Calculations on CaAg2GeS4 (I222) with DFT-LDA (remark: doubtful: it includes the strain energy of another functional's geometry) yield a formation energy of -0.73 eV/atom.